Calculated properties

Q: What does r2SCAN meta-GGA give for GaPt6Ti (P4/mmm)?
A: The lattice parameter along the a axis is 3.916 Å and the lattice parameter c is 7.821 Å.